hydroxylated monoclinic ZrO2(-111) surface (4.5 bridging OH/nm²), C atom (bonded to 3 H and N; one of 6 alike) of intact adsorbed ZrCp(NMe2)3, adsorbed at a surface density of 0.75 × 10¹⁴ per cm² | r2SCAN on r2SCAN+rVV10 geometries (remark: partly dissociated, with a bond stretched by over 18%; a bond of the surface opens) | ground-state Bader charge of C 0.29 e | Bader atomic charge q(C) in the core-hole final state, hole charge counted -0.82 e | Bader electron gain ΔN of the adsorbate in response to core ionization (overestimates the transferred charge) 0.14 | difference between the highest and lowest initial-state C 1s shifts of like atoms 0.43 eV
α-AlF3(11-20), reaction Al(C2H5)2* + F* + Zn(C2H5)2(g) → Al(C2H5)3* + ZnF(C2H5)(g) at a top Al atom (originally bonded to 5 F), 1.39 nm² supercell | ωB97M-V//r2SCAN+rVV10 (remark: not checked against measurements; a state may be metastable) | reaction energy of the ligand's uptake 1.36 eV
clean W(110) surface, surface W atom (bonded to 10 W, and to Cl and Ta of the adsorbate; 0.1 Å above the adsorbate-free surface's top heavy atom; one of 2 alike) beside intact adsorbed TaCl5, adsorbed at a surface density of 0.88 × 10¹⁴ per cm² | RPBE ΔSCF on r2SCAN+rVV10 geometries (remark: its lab check passed, but had no case like this; partly dissociated, with a bond stretched by over 18%; at best metastable, as a reacted form is lower) | binding energy of the W 4f7/2 photoemission line (zero at the Fermi level, calibrated using one measured line) 31.30 eV | W 4f7/2 relative binding energy (substrate line set to zero) -0.09 eV
a-In–Ga–Zn–O with cation ratio In:Ga:Zn = 1:3:6, hydroxyl's O at interstitial H (charge -1; with two electrons trapped on metals) | r2SCAN (remark: such values missed their lab check; a learned potential made the glass; some sites may ionize in a larger cell; some sites include a lasting rearrangement of the glass; most sites are probably less stable than at charge +1) | absolute value of C_Q(¹⁷O), averaged over the 3 sites with 1 In + 2 Zn coordination 5.37 MHz | mean magnitude of the nuclear quadrupole coupling constant C_Q of ¹⁷O over the 4 sites bonded to 2 Zn 5.72 MHz | mean magnitude of the nuclear quadrupole coupling constant C_Q of ¹⁷O over the 4 sites bonded to 3 Zn 5.77 MHz
a Si vacancy near the interface of SiO2 on 4H-SiC(11-20), 2.3 Å into the 4H-SiC from interface 1, at a site bonded to 4 C, Fermi level at the VBM of 4H-SiC, against Si | r2SCAN (remark: one site in one model; the defect moves or rebonds away from this site; its rebonding leaves an atom further out short of a bond; not checked against measurements) | E_form(q = +2) 4.46 eV | E_form(q = +1) 5.20 eV
gas-phase dissociative ionization e⁻ + WO2(NMe2)2 → WO2(NMe2) + NMe2⁺ (rearranged) + 2 e⁻ | PBE0-D3(BJ)//ωB97X-D3(BJ) (remark: not checked against measurements) | thermochemical threshold Eth(0 K) 9.66 eV
solid Mg2(C8H17N2)4 (C8H17N2 has SMILES CC[N-]C(C)=NC(C)(C)C), molecular crystal in P21/c with Z = 4 in the primitive cell, ordered approximant of a disordered structure | rev-vdW-DF2 | ρ 1.108 g/cm^3 | lattice parameter along the unique axis 16.475 Å
low-cristobalite SiO2 (101) facet terminated by single silanols at 4.9/nm², C atom (in a molecule with no bond to the surface; bonded to 3 H and N; one of 6 alike) of intact adsorbed SiH(NMe2)3, adsorbed at a surface density of 0.61 × 10¹⁴ per cm² | HSE06 ΔSCF on r2SCAN+rVV10 geometries (remark: not checked against measurements) | C 1s core-level shift relative to C bonded to 3 H and N in gas-phase SiH(NMe2)3 -0.29 eV
SiH3SiH2/PF3-covered tetragonal MoSi2(112) (Si-terminated, 4.0 PF3/nm²), supercell area of 1.24 nm² | rev-vdW-DF2 (remark: the surface itself rearranges; the layer rearranges into a lower form than its reference; an adsorbed state may be short-lived; the layer has a lower arrangement that the search missed; the search may have missed a lower arrangement of the layer) | q_Bader(ads) 0.14 e | adsorbate-induced work function change -0.11 eV | highest harmonic vibrational frequency of the adsorbate 2212 1/cm
non-crystalline In-Ga oxide of metal composition In:Ga = 1:1, O atom (bonded to 1 In and 2 Ga; 3.84 Å from the defect) (the higher in coupling of 2 such) at an O vacancy with one H 2.4 Å away (charge -1; as H on metal; the missing O was bonded to 1 In and 2 Ga; the metals nearest to the vacant site are Ga at 1.3 Å, In at 1.9 Å, Ga at 2.2 Å, Ga at 3.6 Å and In at 3.6 Å) | HSE06 on r2SCAN geometries (remark: such values missed their lab check; a learned potential made the glass; metals trap two of the electrons, and in HSE06 such forms are almost never as stable as charge +1) | ¹⁷O NMR quadrupolar coupling parameter C_Q 5.70 MHz
the gas-phase ligand exchange SnCl2 + SiF4 → SnClF + SiClF3 | ωB97X-D3(BJ) | entropy change of the reaction at 298 K and 1 bar 18.2 J/(mol K) | ZPE contribution to the enthalpy of reaction -1.8 kJ mol⁻¹
non-crystalline In-Ga oxide of metal composition In:Ga = 3:1, O atom (bonded to 3 In and 1 Ga; 3.08 Å from the defect) at an O vacancy holding two H (charge 0; as two H on metals; the missing O was bonded to 3 In and 1 Ga; nearest metals Ga at 2.1 Å, In at 2.2 Å, In at 2.2 Å, In at 2.3 Å and In at 3.6 Å) | HSE06 on r2SCAN geometries (remark: such values missed their lab check; a learned potential made the glass) | ¹⁷O NMR quadrupolar coupling parameter C_Q 2.74 MHz
antiferrodistortive SrTiO3, Pt substituting for Ti (Pt_Ti), total magnetization (μB): 0 for q = 0, 1 for q = -1 | r2SCAN + one-dimensional multiphonon theory with HSE06 coupling (remark: one charge would lose its carrier to a band; depends on the cell's size; may include a distortion of the host itself; from an extrapolated curve; such values missed their lab check badly, and real capture can be far faster) | direct multiphonon electron capture cross-section at 300 K, charge state 0 6.8e-24 cm²
wurtzite AlN, Mn substituting for Al (Mn_Al), charge +1, spin 3/2, about Cs symmetry, nucleus: Al with 4 N at 1.87 to 1.95 Å, 3.08 Å from the atom with the most spin | HSE06 (remark: the isotropic part lacks core polarization) | isotropic hyperfine parameter a for ²⁷Al 5.24 MHz | ²⁷Al anisotropic hyperfine constant b (A∥ = a + 2b) 0.84 MHz
N3 Nb4 (space group I4/mmm), vacancy-assisted Hf migration, substitutional on the Nb site, paired with a Nb vacancy, chemical potentials limited by the elemental phases or spontaneous vacancy formation, competing compounds neglected | PBEsol on r2SCAN geometries (remark: the same calculation in r2SCAN missed its lab check; diffusion in real samples may be far faster) | Nb-rich activation energy for diffusion via equilibrium vacancies 6.02 eV | N-rich activation energy for diffusion via equilibrium vacancies 3.98 eV
interstitial H near the interface of SiO2 on Si0.5Ge0.5(001) strained to Si, 0.6 Å into the amorphous SiO2 from interface 1, bonded to 2 Si at charge +1, bonded to 1 Si at charge -1 | HSE06 (remark: one site in one model; its rebonding leaves an atom further out short of a bond; this method missed its lab check) | effective correlation energy U_eff at charge state 0 -0.18 eV
Cd1 Mg3 Te4 (space group P-43m), Ta substituting for Cd (Ta_Cd), alloy with ordered site occupancies | r2SCAN+rVV10 with HSE06 band edges | zero-phonon line energy E_ZPL for capture of an electron by the defect with charge +2 2.07 eV | reorganization energy for electron capture by the q = +2 defect 0.27 eV | average phonon energy for electron capture in charge state +2 26 meV | lower limit of the Huang-Rhys parameter for electron capture at q = +2 10.6 | classical ΔEb for nonradiative electron capture at charge +2 2.93 eV | PL band width W(300 K) for electron capture by the +2 state 0.29 eV
Ag (space group Fm-3m), vacancy-assisted Hf migration, substitutional on the Ag site, paired with V_Ag | r2SCAN | Bader charge on Hf in the most stable configuration 1.66 e | magnetic moment of Hf in the lowest-energy state 0 μ_B | defect-induced volume change upon relaxation, lowest-energy state -2.4 Å3 | nearest hafnium-silver separation in the lowest-energy state 2.90 Å
zinc-blende InP (space group F-43m), P on In's site next to P on In's site, in its lowest form at each charge | HSE06 | relaxation volume ΔV_rel of the 0 charge state -24.9 Å3 | lower bound over defect orientations of the formation energy change per unit tensile biaxial strain in the (001) plane, defect charge 0 14 meV/% | upper bound over defect orientations of the formation energy change per unit tensile biaxial strain in the (001) plane, defect charge 0 168 meV/% | strain derivative of the defect formation energy for uniaxial stress along [110] (tensile strain positive), charge state 0, minimum over defect orientations -48 meV/% | dE_f/dε for uniaxial stress ∥ [110] (ε > 0 in tension, q = 0, max. over orientations) 132 meV/%
Hf1 O4 Zr1 (space group Pc), La–Ta defect pair (La_Hf–Ta_Hf), polar orthorhombic phase, Hf and Zr in alternate (001) planes, charge +1, spin 1/2, about C1 symmetry, nucleus: Zr with 7 O at 2.01 to 2.33 Å, 2.1 Å from the atom with the most spin | PBEsol on HSE06 geometries (remark: a lower, rearranged state exists; the isotropic part is numerically unsure by about 3 MHz; the isotropic part lacks core polarization) | a_iso(⁹¹Zr) 9.66 MHz
non-crystalline In-Zn oxide of metal composition In:Zn = 1:3, O atom (bonded to 2 In and 2 Zn; 3.27 Å from the defect) at an O vacancy with one H 4.1 Å away (charge -1; as H on metal; the missing O was bonded to 1 In and 3 Zn; the metals nearest to the vacant site are In at 1.4 Å, Zn at 1.8 Å, Zn at 2.1 Å, Zn at 2.7 Å and Zn at 3.3 Å) | LAK on r2SCAN geometries (remark: such values missed their lab check; a learned potential made the glass; it may ionize in a larger cell; metals trap two of the electrons, and in HSE06 such forms are almost never as stable as charge +1) | ¹⁷O NMR quadrupolar coupling parameter C_Q 2.59 MHz
rutile SnO2, Cu substituting for Sn (Cu_Sn), total spin moment of 4 μB in the +1 charge state and 3 μB in the 0 charge state, with a metastable structure in the 0 charge state | DD-r2SCAN (remark: the spin is unsure) | (+1/0) donor level above the valence band 1.08 eV | donor ionization energy (+1/0) 2.91 eV
amorphous In-Ga-Zn oxide (In:Ga:Zn = 1:2:1), O atom (bonded to 1 In, 1 Ga and 1 Zn; 2.64 Å from the defect) at an O vacancy holding two H (charge 0; as two H on metals; the missing O was bonded to 2 Ga and 1 Zn; nearest metals Ga at 1.7 Å, Zn at 2.6 Å, Ga at 2.6 Å, Ga at 3.1 Å and Ga at 3.1 Å) | r2SCAN (remark: not checked against measurements; a learned potential made the glass; includes a lasting rearrangement of the glass; with the core hole its sign may differ) | O 1s binding energy shift without final-state effects, relative to the O average in the defect-free film -0.47 eV | initial-state O 1s core-level binding energy shift relative to the same atom in the defect-free structure -0.14 eV
As1 Ta1 (space group I4_1md), freestanding 0.59-nm-thick (001)-oriented thin film, 4-atomic-layer slab, asymmetric termination, ordered H adsorption on the Ta-terminated top side at a coverage of 8.4 × 10¹⁴ atoms/cm² | PBEsol + non-self-consistent spin-orbit coupling on rescaled r2SCAN geometries (remark: functionals differ widely on its moments; run without spin, though it may be magnetic) | density of states at the Fermi energy per conductor atom 0.964 states/(eV atom)
interstitially incorporated Ir in amorphous Ta3N5, charge state q = +1, arithmetic mean over cells | r2SCAN (remark: a learned potential made the glass) | Q_Bader(Ir) at the initial minimum of the migration path 0.54 e | total spin moment at the initial state (IS) of the hop 0.0 μ_B | first-neighbor distance of Ir at the starting point of the migration path 2.00 Å | host strain energy at the start of the migration path 2.33 eV
elementary step BH3* + F* ⟶ BH2* + HF* on F-precovered Ir(211) at 12.8 F per nm², supercell area of 1.09 nm² | optB88-vdW//rev-vdW-DF2 (remark: the same calculation in rev-vdW-DF2 missed its lab check on clean surfaces' barriers; the layer rearranges into a higher form than its reference, and a lower one may exist) | ΔE‡ from the separately adsorbed reactants 1.16 eV
the reaction Ni(tmeda)Cl2* → Ni(CH3N(CH2)CH2CH2N(CH3)CH3)Cl2* + H* on Ni/Si-terminated NiSi(111) precovered with 2.6 N(CH3)2 per nm², 1.54 nm² cell, tmeda: tetramethylethylenediamine | harmonic transition-state theory on RPBE//rev-vdW-DF2 (remark: an adsorbed state may be short-lived; the barrier may be too low, as DFT didn't follow the whole path; may be too fast, as any rise to the separated fragments isn't counted; may be bound too weakly, as this method favours another spin; the reactant is unbound in this method, so this means little) | decadic logarithm of the forward rate coefficient in s⁻¹ at 200 °C -6.6 | decadic logarithm of the forward rate coefficient in s⁻¹ at 300 °C -3.1 | decadic logarithm of the forward rate coefficient in s⁻¹ at 400 °C -0.6
non-crystalline In-Ga oxide of metal composition In:Ga = 1:2, In atom (with a share of the trapped electrons; neighbours O at 2.20, 2.26, 2.35, 2.48 and 2.64 Å; nearest metal In at 3.08 Å; 2.53 Å from the defect) at interstitial H (charge -1; as a hydroxyl; nearest metals Ga at 2.3 Å, Ga at 2.5 Å, In at 2.5 Å, Ga at 2.9 Å and In at 3.0 Å) | r2SCAN (remark: a learned potential made the glass; metals trap two of the electrons, and in HSE06 such forms are almost never as stable as charge +1; includes a lasting rearrangement of the glass) | increase in s-electron count within the atomic sphere relative to the same atom without the defect 0.24
reaction Ru(cymene)(chd)(g) + 5/2 (CH3)3CNH2(g) → Ru(s) + 47/4 C2H4(g) + 5/2 HCN(g), chd: 1,3-cyclohexadiene, cymene: p-cymene | ωB97M-V with measured sublimation enthalpies (remark: this method missed its lab check) | heat of reaction at 298 K (ΔH) 11.63 eV
C1 W1 (space group P-6m2), WC-type phase, preloaded to 2 GPa in hydrostatic tension, then stretched along [0001], other stresses kept at their preload values, stress and strain measured from the preloaded state | r2SCAN (remark: past the first instability in r2SCAN) | ΔV/V0 at 12.5% tensile strain 8.6 % | ΔV/V0 at 15% tensile strain 10.3 % | ΔV/V0 at 17.5% tensile strain 12.1 % | ΔV/V0 at 20% tensile strain 13.8 % | ΔV/V0 at 22.5% tensile strain 15.3 % | ΔV/V0 at 25% tensile strain 16.6 %
2H-WSe2 (space group P6_3/mmc), N–Nb defect pair (N_Se–Nb_W), 2H polytype, at the measured lattice, charge 0, atom: Nb with 1 N at 2.02 Å and 5 Se at 2.58 to 2.62 Å, part of the defect | HSE06 ΔSCF on r2SCAN geometries (remark: such values missed their lab check, which had only other elements) | Nb 3d core-level shift with respect to Nb_W in the -1 charge state 0.60 eV
nitrogen on the oxygen site near the Al2O3/Al0.25Ga0.75N(0001) interface, interface 2 between Al0.25Ga0.75N (N face, (000-1)) and amorphous Al2O3, 1.7 Å into the Al2O3, 3 Al nearest neighbours | HSE06 (remark: one site in one model) | total spin moment in charge state +1 0.00 μ_B | shortest bond distance from the N atom, to a neighbouring O, charge state +1 1.525 Å | IAO charge on the nitrogen atom (q = +1) -0.69 e